First-principles data

According to DFT-r2SCAN, an O atom (bonded to 1 Ga and 2 Zn; 3.92 Å from the defect) at interstitial H (charge -1; as H on metal; nearest metals Ga at 1.6 Å, Ga at 2.0 Å, In at 2.6 Å, Zn at 3.5 Å and Zn at 3.5 Å) in amorphous InGaZnO4 (cooled at 270 K/ps) (remark: not checked against measurements; a learned potential made the glass; usually not the lowest form at this charge; without the cell's charged background, about 0.2 eV higher per unit of positive charge; with the core hole its sign may differ) has an O 1s binding energy shift without final-state effects, relative to the O average in the defect-free film of -0.23 eV and an initial-state contribution to the O 1s binding energy shift, referenced to the same atom with no defect present of -0.15 eV.

At the r²SCAN-D4//ωB97X-D3(BJ) level, the reactant complex of the gas-phase oxidative addition Ru(C2H5)Cp(CO) + NH3 → RuH(C2H5)(NH2)Cp(CO) (singlet) (remark: not checked against measurements) shows a 298 K enthalpy referenced to the isolated reactants of -50.1 kJ mol⁻¹.

At the DFT-r2SCAN level, Ru on Al's site paired with one Al vacancy in RuAl (Pm-3m) (remark: this method missed its lab check on diffusion in compounds; its lowest form is Ru vacancy plus 2 × Ru on Al's site; uses lower magnetic states in which it wasn't relaxed) shows an E_f,eff (300 °C, stoichiometric composition) of 3.10 eV.

At the DFT-r2SCAN level, an O atom (bonded to 2 In and 1 Ga; 2.86 Å from the defect) at interstitial H (charge -1; as H on metal; nearest metals In at 1.8 Å, In at 2.1 Å, Ga at 2.9 Å, In at 3.6 Å and In at 3.7 Å) in amorphous phase of In-Ga-Zn-O with 10:1:1 cation stoichiometry (remark: such values missed their lab check; a learned potential made the glass; usually not the lowest form at this charge) shows a ¹⁷O quadrupole coupling constant (C_Q) of -3.76 MHz and an EFG tensor asymmetry of 0.80.

According to HISS, S on C's site in 4H-SiC (P63mc) (on the hexagonal site of C, net spin 0 μB at charge +2 and 1 μB at charge +1) (remark: such values missed their lab check) has a vertical photoionisation energy for electron release from charge state +1 of 1.48 eV and a vertical emission energy for radiative hole capture at charge state +1 of 2.20 eV.

According to r²SCAN+rVV10, a freestanding HfO₂ membrane with (111) faces and 5 cation layers, derived from the polar oIII polymorph (Pca2_1) (polarization along c, 2 OH⁻ adsorbed on the positive surface and 2 H⁺ on the negative surface per 45 Å² cell) (remark: not checked against measurements) has a cation interlayer relaxation Δd_1,2 vs. bulk (counted from the P+ surface) of -0.8 %, a cation interlayer relaxation Δd_2,3 vs. bulk (counted from the P+ surface) of -2.6 %, a cation interlayer relaxation Δd_3,4 vs. bulk (counted from the P+ surface) of -2.5 % and a cation interlayer relaxation Δd_4,5 vs. bulk (counted from the P+ surface) of -0.7 %.

At the ωB97M-V/SMD//B3LYP-D4 with 12 explicit outer waters plus a DLPNO-CCSD(T) correction found without them level, the reaction [BF₂(OH)₂]⁻ + HF ⇌ [BF₃(OH)]⁻ + H₂O in aqueous solution (remark: not checked against measurements, and ωB97M-V/SMD's mean absolute error on binding constants is 1.8 log units) shows a base-10 logarithm of the equilibrium constant at 25 °C of 4.2.

At the r²SCAN+rVV10//rev-vdW-DF2 level, SiCl₂CH₃* → CH₃* + SiCl₂* on Mo(110) (remark: the same calculation in rev-vdW-DF2 missed its lab check; the barrier may be far too high, as the path may not begin at the reactant's lowest pose; further bonds break past the saddle) shows an energy barrier for the surface reaction from the adsorbed initial state of 2.77 eV.

At the ωB97M-V/SMD//B3LYP-D4 level, the aq. reaction producing H₂O + GeHF(OH)(GeH₃) from H₂O₂ + GeH₂F(GeH₃) (un-ionized molecules at 1 M in pure water, without explicit solvation) (remark: checked against only a few measurements) shows a G(products) − G(reactants) at 25 °C of -375.8 kJ mol⁻¹ and an electronic energy of reaction of -395.1 kJ mol⁻¹.

At the DFT-PBEsol level, Sn₃Sr (R3̄m) (DFT-r2SCAN optimised crystal structure) shows an areal ballistic conductance for transport normal to the (0001) plane of 0.298 ×10¹⁵ S/m², an areal ballistic conductance for transport normal to the (101̄0) plane of 0.269 ×10¹⁵ S/m², an areal ballistic conductance for transport normal to the (112̄0) plane of 0.273 ×10¹⁵ S/m² and an areal ballistic conductance for transport normal to the (101̄1) plane of 0.269 ×10¹⁵ S/m².

At the rev-vdW-DF2 level, the band of the scissor of BH2 bonded to two Ge (one mode per cell) at the reacting site after the step B2H6(g) → BH3* + BH3(g) (at the two atoms of one dimer (bare Ge and bare Ge)) on otherwise H-covered Si(001)-2×1, with its top layer of Ge (2.4 nm² cell) (remark: not checked against measurements; the product may have lower forms) shows an infrared intensity I⊥ (per cell, field perpendicular to the surface plane) of 24 km/mol.

According to DFT-PBEsol, wurtzite-type Al₀.₇₅Sc₀.₂₅N with lutetium substituted on 12.5% of the cation sites (0 GPa, Al₃₀Sc₁₂Lu₆N₄₈ quasirandom supercell, single configuration) (remark: not checked against measurements) has an a of 3.315 Å and a c-axis lattice parameter of 4.982 Å.

According to RPBE, H diffusion in bulk fcc Al (remark: the same calculation in r2SCAN missed its lab check) has a sum of migration energy and any defect formation energy of 0.18 eV.

According to r²SCAN+rVV10, the reaction N-H* + MoCl5 → N-MoCl4* + HCl (first ligand exchange) on β-Si₃N₄(0001) surface with 6.0 NH₂/nm² and 6.0 NH/nm² (surface supercell of 1.50 nm²) (remark: this method missed its lab check on barriers; a lower path may exist) has an activation energy with respect to the adsorbed reactant of 0.42 eV, an apparent activation energy (TS relative to the separated reactants) of -1.08 eV and an Eb,rev from an intermediate state of 0.28 eV.

At the r²SCAN+rVV10 level, a Ga atom (bonded to 3 C, and to O of the surface) of intact adsorbed GaMe3 on α-cristobalite SiO₂(101) surface with 2.4 OSi(CH3)3 and 2.4 OH groups per nm² (at a coverage of 0.61/nm²) (remark: one of several forms of this termination) shows a shortest Ga–C bond of 1.96 Å, a longest Ga-C bond distance of 1.98 Å, a length of the Ga-O bond to the substrate of 2.24 Å and a vertical offset Δz from the highest non-H atom of the pre-adsorption surface of -1.4 Å.

At the RPBE//r²SCAN+rVV10 level, the reaction H2(g) + Cl* → H* + HCl(g) (exchange with a surface group; the molecule's H atom bonds to the surface group's Cl atom, and the rest of the molecule stays on the surface) at a surface Ga atom at the trench's edge on otherwise clean GaAs(001)-β2(2×4) (a neighbouring As bears H, 2.55 nm² cell) (remark: not checked against measurements) shows an activation energy with respect to the adsorbed reactant of 1.69 eV, an apparent activation energy (TS relative to the separated reactants) of 1.77 eV, an energy barrier of the reverse surface reaction, from adsorbed products of 0.93 eV and a ΔE‡_overall, largest rise from any state to a subsequent one, desorption step included of 1.77 eV.

According to optB86b-vdW, an AbA CbC-stacked heterobilayer of Janus H-WSTe (Te-W-S from bottom to top) on WSe₂ (sites labeled bottom to top, uppercase for anions and lowercase for cations, strained to the same lattice parameter) (remark: not checked against measurements) has a ΔV (top vacuum − bottom vacuum) of -1284.7 mV, an interlayer C-mode frequency (rigid-layer approximation) of 7.3 cm^-1 and a rigid-layer breathing mode frequency of 22.8 cm^-1.

At the r²SCAN ΔSCF level, an O atom (neighbours Ga at 1.82 Å (which has 3 O), Ga at 1.89 Å (4 O), Zn at 1.93 Å (3 O); 2.92 Å from the defect) at an O vacancy (charge +2; the missing O was bonded to 2 Ga and 2 Zn; nearest metals Ga at 2.5 Å, Zn at 2.6 Å, Zn at 3.0 Å, Ga at 3.1 Å and Zn at 3.1 Å) in amorphous Ga-Zn-O with Ga:Zn = 1:1 (remark: not checked against measurements; a learned potential made the glass; without the cell's charged background, about 0.2 eV higher per unit of positive charge) shows an EB(O 1s) − ⟨EB(O 1s, defect-free film)⟩ of 1.10 eV.

At the DFT-r2SCAN level, a nearest-neighbor Hᵢ–Hᵢ pair in monoclinic zirconium oxide (P2₁/c) (lowest-energy configuration for each charge state) (remark: the pair may not be bound; not checked against measurements) shows a lowest of the three principal elastic dipole components, charge +2, Fermi level pinned to the VBM (positive = lattice dilation) of -4.5 eV, an intermediate principal value of the force dipole tensor (elastic dipole, positive for dilation of the crystal) in the +2 charge state, EF at the valence band top of 0.8 eV and a P_max(q = +2, EF = E_VBM), largest eigenvalue of the elastic dipole tensor (positive = expansion) of 11.1 eV.

According to DFT (LDA), rutile-structured TiO₂ with Ti-site co-substitution of 1 Y and 1 P per 8-f.u. supercell (lowest in energy of the configurations sampled, zero-stress P1 structure, undistorted rutile axes a ≤ b, monodomain at 0 K with strain held fixed) (remark: the same calculation in r2SCAN+rVV10 missed its lab check; the cell is polar, so this may be a frozen ferroelectric's response; undoped rutile TiO2 comes out much too soft) has an average static dielectric constant of 43.7, a static k-value in the a direction of 42.6, a static permittivity in the b direction of 49.0 and a static relative permittivity along the c axis of 39.6.

According to DFT-HSE06, wurtzite-type AlN with neodymium substituted on 4.17% of the cation sites (zero stress, single Al₄₆Nd₂N₄₈ SQS, monodomain state) (remark: the same calculation in r2SCAN+rVV10 missed its lab check) has a piezoelectric modulus d33 of 5.9 pm/V, a piezoelectric modulus d31 of -2.4 pm/V, a piezoelectric modulus d15 of -3.4 pm/V and a clamped-film piezoelectric coefficient d33,f along c of 4.33 pm/V.

At the r²SCAN+rVV10 level, atomic H/MgO(100), clean surface (surface coverage 0.71 /nm²) shows a minimum H-O distance between adsorbate H and surface O of 1.00 Å.

At the DFT-PBEsol level, Cu ad-cluster of 5 atoms on Ti(0001) (before reaction with the surface) (remark: the same calculation in r2SCAN+rVV10 missed its lab check; a larger cell may hold a lower, longer shape; the program warned about an electronic state; the slab's magnetism may be an artefact) shows an energy of the heaped or upright form less the flat-lying form of 1.28 eV.

According to PBE0-D3(BJ)//ωB97X-D3(BJ), electron-impact ion-pair formation of B⁺ and F⁻ from gas-phase BF (remark: not checked against measurements) has a 0 K thermochemical limit for the reaction of 13.10 eV.